Simulation summary

[r2SCAN meta-GGA] P-4m2 phase of Si3Ge with aluminum substituted for 2.08% of its silicon atoms (7.5×10²⁰ dopants per cm³), ordered alloy, periodic array of neutral dopants, site beside 2 Si and 2 Ge, at the undoped r2SCAN lattice, site symmetry mm2, no spin-orbit coupling (remark: not checked against measurements; another form is close in energy, and other methods may prefer it): hole–dopant scattering potential (rms matrix element × cell volume) for states 0.57 Å⁻¹ apart and 0.32 eV from the band edge = 80 eV Å³